First-principles data

With r²SCAN, we obtain for the (221) surface of Ba5Ga6O14 (space group Cmc21) an E_surf of 0.87 J m-2.
With r²SCAN, we obtain for V8CN8 (space group P-6m2, #187) (spin-restricted) an E_form of -0.83 eV per atom.
Calculations on a CaNb3O6(101) slab (space group Immm, #71) with r²SCAN yield an E_surf of 0.67 J m-2.
Calculations on Mn6Fe2Co (space group P21/m, #11) with r²SCAN yield a maximum on-site magnetic moment of 3.57 μB, a spontaneous magnetization of 0.00 T and a Fermi-level spin polarization magnitude of 0.00 %.
With r²SCAN, we obtain for the (113) surface of CaCu4As3 (space group P4/mmm) an E_surf of 0.60 J m-2.
With G0W0@r²SCAN, we obtain for Ca4TiN4 (space group P-1) a calculated min. direct gap (G0W0, incl. SOC) of 2.78 eV and a calculated G₀W₀+SOC gap difference Eg(direct) − Eg(fundamental) of 0.15 eV.
Calculations on A15 V3Si (space group Pm-3n) with r²SCAN yield an E_form of -0.51 eV per atom. Measurements on it find a formation enthalpy of -36 kcal/mol (298 K).
Calculations on a Mn2CoAl(331) slab (space group F-43m, #216) with r²SCAN yield an E_surf of 2.36 J m-2.
With r²SCAN+rVV10, we obtain for CaBi2 (space group C2/m, #12) a shear modulus of 14 GPa and an elastic modulus (E) of 38 GPa.
Calculations on body-centered cubic elemental tantalum with r²SCAN+D4 yield a crystal density of 16.71 g/cm3 and a DOS at EF of 1.22 per eV per atom. In the lab, it shows a density of 16.67 g/cm³ (293 K, X-ray).
Calculations on BiMn16Si15O48 (space group P1, #1) with r²SCAN+U yield a calculated energy gap of 0.77 eV.
Calculations on GdFe2SiC (space group Cmcm) with r²SCAN yield a crystal density of 7.45 g/cm3, an energy relative to competing phases of -4 meV atom⁻¹, a cohesive energy (E_coh) of 5.53 eV per atom and a DOS at EF of 0.35 per eV per atom.
With r²SCAN, we obtain for Bi3Ta12NbO36 (space group P1, #1) (remark: the magnetic order is undecided) a total magnetic moment per atom of 0.04 Bohr magnetons per atom.
With r²SCAN, we obtain for Li2BaSe2 (space group P-3m1, #164) an E_form of -1.76 eV per atom.
With r²SCAN, we obtain for the (100) surface of Mn3Pt7 (space group C2/m) a vacuum work function of 4.51 eV.
With r²SCAN+rVV10, we obtain for LaAsS (space group Pnma, #62) a crystal density of 5.74 g/cm3, an energy relative to competing phases of -101 meV atom⁻¹, a cohesive energy (E_coh) of 5.38 eV per atom and a DOS at EF of 0.00 per eV per atom.
With r²SCAN, we obtain for Ca5Sn3O (space group I4/mcm, #140) a cell volume per atom of 28.1 Å^3/atom.
Calculations on the (001) surface of NiPtSi2 (space group P21/m) (no spin) with r²SCAN yield an E_surf of 1.58 J m-2.
Calculations on the (110) surface of MgSnN2 (space group Pna21) with r²SCAN (remark: may be polar) yield an E_surf of 1.84 J m-2.
With band alignment in G0W0 (on r²SCAN's bands), we obtain for a (001) slab of tetragonal strontium molybdate(VI) a G₀W₀ ionisation potential (IP) of 8.65 eV and a G0W0 electron affinity of the most stable surface of 2.54 eV.
Calculations on HfMoO4 (space group Cmmm, #65) with r²SCAN+rVV10 yield an E_form of -2.87 eV per atom.
With r²SCAN, we obtain for CsDySe2 (space group R-3m, #166) a crystal density of 5.80 g/cm3 and an energy relative to competing phases of -89 meV atom⁻¹.
Calculations on Bi2TeS2 (space group Pnma) with r²SCAN+rVV10 yield a bulk modulus K of 22 GPa.
Calculations on an inverse spinel diiron nickel tetraoxide(110) slab (space group Imma, #74) with the study of adsorption in HSE06+D4 (starting from r²SCAN's structures) yield an E_ads of OH (HSE06+D4) of -0.032 eV.
Calculations on beta-hafnium nitride bromide with r²SCAN+rVV10 yield a crystal density of 8.23 g/cm3, an energy relative to competing phases of -155 meV atom⁻¹ and a cohesive energy (E_coh) of 6.29 eV per atom.
Calculations on a neutral vacant Sr site (Va_Sr) in Sr2Ag2Al (space group Fdd2, #43) with r²SCAN yield a net magnetic moment of the vacancy supercell relative to the pristine supercell of 0.00 μB.
Calculations on AgCu3Al4Se8 (space group P1, #1) with r²SCAN+rVV10 yield a cell volume per atom of 22.1 Å^3/atom.
With QSGW, we obtain for Ag2HgGeTe2Se2 (space group C2, #5) a calculated energy gap of 0.80 eV.
Calculations on LiRhAl2 (space group Fm-3m, #225) with r²SCAN yield an E_form of -0.74 eV per atom.
With r²SCAN, we obtain for a Cr3Ir7(31-1) slab (space group C2/m, #12) an E_surf of 3.00 J m-2.
Calculations on VCrCo6 (space group P-6m2, #187) with r²SCAN yield a shear modulus of 117 GPa and an elastic modulus (E) of 288 GPa.
With r²SCAN, we obtain for ZrGe2O6 (space group Pbcn, #60) a calculated energy gap of 3.76 eV.